Q: What does r²SCAN+U give for BaNiCr2O8 (R-3, #148) (calculated at 300 K)?
A: The κ_L is 2.7 W/mK, the phonon thermal conductivity of the isotopically pure crystal is 2.7 W/mK, the κ_ph with boundary scattering for 100 nm grains is 2.1 W/mK, the phonon thermal diffusivity is 1.2 mm²/s, the isochoric heat capacity per unit volume is 2.30 MJ/(m³ K) and the heat-capacity-weighted anharmonic linewidth (% of frequency) is 2.2.

Q: What does r2SCAN give for BaMgZnS3 (Cmcm, #63) (calculated at 300 K)?
A: The κ_L is 1.9 W/mK, the phonon thermal conductivity of the isotopically pure crystal is 1.9 W/mK, the κ_ph with boundary scattering for 100 nm grains is 1.5 W/mK, the phonon thermal diffusivity is 1.1 mm²/s, the isochoric heat capacity per unit volume is 1.72 MJ/(m³ K) and the heat-capacity-weighted anharmonic linewidth (% of frequency) is 3.8.

Task: estimate the r²SCAN+U result for CoVO4 (C2/m, #12) (calculated at 300 K).
Answer: κ_L 22 W/mK, phonon thermal conductivity of the isotopically pure crystal 22 W/mK, κ_ph with boundary scattering for 100 nm grains 12 W/mK, phonon thermal diffusivity 8.1 mm²/s, isochoric heat capacity per unit volume 2.67 MJ/(m³ K) and heat-capacity-weighted anharmonic linewidth (% of frequency) 1.0

Q: What does r2SCAN give for ordered Sr2CuW0.5Mo0.5O6 (P4/m, #83) (calculated at 300 K)?
A: The κ_ph ∥ a is 2.5 W/mK, the lattice thermal conductivity along the b axis is 2.5 W/mK and the c-axis lattice thermal conductivity is 1.9 W/mK.

Task: estimate the r2SCAN result for RbSmO2 (R-3m, #166) (calculated at 600 K).
Answer: κ_L 2.9 W/mK, phonon thermal conductivity of the isotopically pure crystal 2.9 W/mK, κ_ph with boundary scattering for 100 nm grains 2.5 W/mK, phonon thermal diffusivity 1.3 mm²/s, isochoric heat capacity per unit volume 2.21 MJ/(m³ K) and heat-capacity-weighted anharmonic linewidth (% of frequency) 5.3

Task: estimate the r2SCAN result for Ba2Mg(BO3)2 (R-3m, #166) (calculated at 600 K).
Answer: κ_ph ∥ a 1.9 W/mK, lattice thermal conductivity along the b axis 1.9 W/mK and c-axis lattice thermal conductivity 1.1 W/mK

Task: estimate the r2SCAN result for BABF (P-62c, #190) (calculated at 600 K).
Answer: κ_L 1.7 W/mK, phonon thermal conductivity of the isotopically pure crystal 1.7 W/mK, κ_ph with boundary scattering for 100 nm grains 1.5 W/mK, phonon thermal diffusivity 0.56 mm²/s, isochoric heat capacity per unit volume 3.00 MJ/(m³ K) and heat-capacity-weighted anharmonic linewidth (% of frequency) 5.5

Q: What does r2SCAN give for Sc11Ge10 (I4/mmm, #139) (calculated at 300 K) (remark: metallic, and in good metals electrons carry most of the heat; the lattice part leaves out scattering by electrons, so may be too high)?
A: The κ_L is 2.1 W/mK, the phonon thermal conductivity of the isotopically pure crystal is 2.1 W/mK, the κ_ph with boundary scattering for 100 nm grains is 1.6 W/mK, the phonon thermal diffusivity is 1.0 mm²/s, the isochoric heat capacity per unit volume is 2.02 MJ/(m³ K) and the heat-capacity-weighted anharmonic linewidth (% of frequency) is 1.3.

Q: What does r2SCAN give for ZnIn2SnO6 (R3, #146) (calculated at 600 K)?
A: The κ_ph ∥ a is 3.5 W/mK, the lattice thermal conductivity along the b axis is 3.5 W/mK and the c-axis lattice thermal conductivity is 3.3 W/mK.

Task: estimate the r²SCAN+U result for Mg(VO)2(PO4)2 (C2/m, #12) (calculated at 300 K).
Answer: κ_ph ∥ a 6.0 W/mK, lattice thermal conductivity along the b axis 10 W/mK and c-axis lattice thermal conductivity 8.4 W/mK

Q: What does r2SCAN give for B11 TiAg (P4/nmm) (at 600 K) (remark: metallic, and in good metals electrons carry most of the heat; by r2SCAN, their part is 71 W/(m K) at 300 K; the lattice part leaves out scattering by electrons, so may be too high)?
A: The κ_L is 3.9 W/mK, the phonon thermal conductivity of the isotopically pure crystal is 3.9 W/mK, the κ_ph with boundary scattering for 100 nm grains is 3.5 W/mK, the phonon thermal diffusivity is 1.6 mm²/s, the isochoric heat capacity per unit volume is 2.38 MJ/(m³ K) and the heat-capacity-weighted anharmonic linewidth (% of frequency) is 2.9.

Q: What does r2SCAN give for scandium(III) sulfide (Fddd, #70) (calculated at 300 K)?
A: The κ_L is 5.1 W/mK, the phonon thermal conductivity of the isotopically pure crystal is 5.2 W/mK, the κ_ph with boundary scattering for 100 nm grains is 3.1 W/mK, the phonon thermal diffusivity is 3.0 mm²/s, the isochoric heat capacity per unit volume is 1.74 MJ/(m³ K) and the heat-capacity-weighted anharmonic linewidth (% of frequency) is 1.2.

Q: What does r²SCAN+U give for MgNiO2 (P4/mmm, #123) (calculated at 600 K)?
A: The κ_L is 19 W/mK, the phonon thermal conductivity of the isotopically pure crystal is 20 W/mK, the κ_ph with boundary scattering for 100 nm grains is 11 W/mK, the phonon thermal diffusivity is 4.5 mm²/s, the isochoric heat capacity per unit volume is 4.21 MJ/(m³ K) and the heat-capacity-weighted anharmonic linewidth (% of frequency) is 2.6.

Q: What does r²SCAN+rVV10 give for Ba2AgBi (Fm-3m) (at 300 K)?
A: The κ_L is 1.1 W/mK, the phonon thermal conductivity of the isotopically pure crystal is 1.1 W/mK, the κ_ph with boundary scattering for 100 nm grains is 0.95 W/mK, the phonon thermal diffusivity is 0.98 mm²/s, the isochoric heat capacity per unit volume is 1.13 MJ/(m³ K) and the heat-capacity-weighted anharmonic linewidth (% of frequency) is 3.7.

Q: What does r²SCAN+U give for SrCrVO5 (C2/c, #15) (calculated at 600 K)?
A: The κ_ph ∥ a is 2.4 W/mK, the lattice thermal conductivity along the b axis is 2.2 W/mK and the c-axis lattice thermal conductivity is 2.4 W/mK.

Task: estimate the r²SCAN+rVV10 result for GaAl2Te3 (C2/m, #12) (calculated at 600 K).
Answer: κ_ph ∥ a 0.91 W/mK, lattice thermal conductivity along the b axis 5.2 W/mK and c-axis lattice thermal conductivity 1.2 W/mK

Q: What does r²SCAN+rVV10 give for VO(AsO4) (P21/c) (at 600 K)?
A: The κ_L is 3.5 W/mK, the phonon thermal conductivity of the isotopically pure crystal is 3.5 W/mK, the κ_ph with boundary scattering for 100 nm grains is 3.0 W/mK, the phonon thermal diffusivity is 1.1 mm²/s, the isochoric heat capacity per unit volume is 3.14 MJ/(m³ K) and the heat-capacity-weighted anharmonic linewidth (% of frequency) is 3.7.

Q: What does r2SCAN give for TaMnRuSn (F-43m, #216) (calculated at 600 K)?
A: The κ_L is 9.2 W/mK, the phonon thermal conductivity of the isotopically pure crystal is 9.4 W/mK, the κ_ph with boundary scattering for 100 nm grains is 6.8 W/mK, the phonon thermal diffusivity is 3.4 mm²/s, the isochoric heat capacity per unit volume is 2.68 MJ/(m³ K) and the heat-capacity-weighted anharmonic linewidth (% of frequency) is 0.91.

Q: What does r²SCAN+rVV10 give for α-beryllium iodide (Ibam, #72) (calculated at 300 K)?
A: The κ_L is 1.5 W/mK, the phonon thermal conductivity of the isotopically pure crystal is 1.5 W/mK, the κ_ph with boundary scattering for 100 nm grains is 1.3 W/mK, the phonon thermal diffusivity is 1.3 mm²/s, the isochoric heat capacity per unit volume is 1.10 MJ/(m³ K) and the heat-capacity-weighted anharmonic linewidth (% of frequency) is 2.7.

Q: What does r2SCAN give for Zr(PO4)F (C2/c, #15) (calculated at 600 K)?
A: The κ_ph ∥ a is 3.3 W/mK, the lattice thermal conductivity along the b axis is 1.1 W/mK and the c-axis lattice thermal conductivity is 3.1 W/mK.

Q: What does r2SCAN give for BeSiAsP (Cc, #9) (calculated at 300 K)?
A: The κ_L is 76 W/mK, the phonon thermal conductivity of the isotopically pure crystal is 77 W/mK, the κ_ph with boundary scattering for 100 nm grains is 19 W/mK, the phonon thermal diffusivity is 42 mm²/s, the isochoric heat capacity per unit volume is 1.83 MJ/(m³ K) and the heat-capacity-weighted anharmonic linewidth (% of frequency) is 0.26.

Q: What does r2SCAN give for MgZrTeO6 (P-31c, #163) (calculated at 300 K)?
A: The κ_L is 4.3 W/mK, the phonon thermal conductivity of the isotopically pure crystal is 4.3 W/mK, the κ_ph with boundary scattering for 100 nm grains is 3.3 W/mK, the phonon thermal diffusivity is 1.7 mm²/s, the isochoric heat capacity per unit volume is 2.55 MJ/(m³ K) and the heat-capacity-weighted anharmonic linewidth (% of frequency) is 2.5.

Q: What does r2SCAN give for marcasite-type ruthenium dinitride (calculated at 600 K) (remark: metallic, and in good metals electrons carry most of the heat; by r2SCAN, their part is 23 W/(m K) at 300 K; the lattice part leaves out scattering by electrons, so may be too high)?
A: The κ_L is 13 W/mK, the phonon thermal conductivity of the isotopically pure crystal is 13 W/mK, the κ_ph with boundary scattering for 100 nm grains is 9.7 W/mK, the phonon thermal diffusivity is 3.2 mm²/s, the isochoric heat capacity per unit volume is 4.07 MJ/(m³ K) and the heat-capacity-weighted anharmonic linewidth (% of frequency) is 3.4.

Task: estimate the r2SCAN result for InNbO4 (C2/m) (at 300 K).
Answer: κ_L 6.6 W/mK, phonon thermal conductivity of the isotopically pure crystal 6.6 W/mK, κ_ph with boundary scattering for 100 nm grains 4.4 W/mK, phonon thermal diffusivity 3.0 mm²/s, isochoric heat capacity per unit volume 2.22 MJ/(m³ K) and heat-capacity-weighted anharmonic linewidth (% of frequency) 2.6

Q: What does r²SCAN+rVV10 give for Ba3Si2As4 (C2/c, #15) (calculated at 600 K)?
A: The κ_ph ∥ a is 0.78 W/mK, the lattice thermal conductivity along the b axis is 0.68 W/mK and the c-axis lattice thermal conductivity is 0.69 W/mK.

Task: estimate the r2SCAN result for strontium copper oxychloride (I4/mmm, #139) (calculated at 600 K).
Answer: κ_ph ∥ a 2.7 W/mK, lattice thermal conductivity along the b axis 2.7 W/mK and c-axis lattice thermal conductivity 0.65 W/mK

Task: estimate the r2SCAN result for calcium metaniobate (C2/m, #12) (calculated at 600 K).
Answer: κ_L 3.6 W/mK, phonon thermal conductivity of the isotopically pure crystal 3.6 W/mK, κ_ph with boundary scattering for 100 nm grains 3.0 W/mK, phonon thermal diffusivity 1.3 mm²/s, isochoric heat capacity per unit volume 2.76 MJ/(m³ K) and heat-capacity-weighted anharmonic linewidth (% of frequency) 4.7

Q: What does r2SCAN give for Zn2GaTaN4 (Pmn21) (at 600 K)?
A: The κ_L is 18 W/mK, the phonon thermal conductivity of the isotopically pure crystal is 18 W/mK, the κ_ph with boundary scattering for 100 nm grains is 8.9 W/mK, the phonon thermal diffusivity is 5.6 mm²/s, the isochoric heat capacity per unit volume is 3.11 MJ/(m³ K) and the heat-capacity-weighted anharmonic linewidth (% of frequency) is 1.3.

Q: What does r2SCAN give for PtSc6O12 (R-3, #148) (calculated at 300 K)?
A: The κ_ph ∥ a is 4.0 W/mK, the lattice thermal conductivity along the b axis is 4.0 W/mK and the c-axis lattice thermal conductivity is 5.2 W/mK.

Task: estimate the r²SCAN+rVV10 result for Li2BaSiSe4 (I-42m, #121) (calculated at 300 K).
Answer: κ_L 3.0 W/mK, phonon thermal conductivity of the isotopically pure crystal 3.0 W/mK, κ_ph with boundary scattering for 100 nm grains 2.1 W/mK, phonon thermal diffusivity 1.9 mm²/s, isochoric heat capacity per unit volume 1.52 MJ/(m³ K) and heat-capacity-weighted anharmonic linewidth (% of frequency) 2.2

Q: What does r²SCAN+rVV10 give for AlGeSe (R-3m) (at 300 K)?
A: The κ_L is 22 W/mK, the phonon thermal conductivity of the isotopically pure crystal is 25 W/mK, the κ_ph with boundary scattering for 100 nm grains is 9.4 W/mK, the phonon thermal diffusivity is 14 mm²/s, the isochoric heat capacity per unit volume is 1.55 MJ/(m³ K) and the heat-capacity-weighted anharmonic linewidth (% of frequency) is 0.57.

Task: estimate the r²SCAN+rVV10 result for rock-salt calcium telluride (calculated at 600 K).
Answer: κ_L 5.2 W/mK, phonon thermal conductivity of the isotopically pure crystal 5.3 W/mK, κ_ph with boundary scattering for 100 nm grains 3.3 W/mK, phonon thermal diffusivity 4.0 mm²/s, isochoric heat capacity per unit volume 1.28 MJ/(m³ K) and heat-capacity-weighted anharmonic linewidth (% of frequency) 3.2